Calculations on fcc Rh(111) on hexagonal WS<sub>2</sub>(0001) with r²SCAN+rVV10 (remark: this method failed a lab check: work of separation) yield a separation work of 1.41 J/m2.
Calculations on cubic Nb<sub>3</sub>Pt(100) on orthorhombic perovskite NaMgF<sub>3</sub>(101) with r²SCAN+rVV10 (remark: this method failed a lab check: work of separation) yield a separation work of 1.40 J/m2.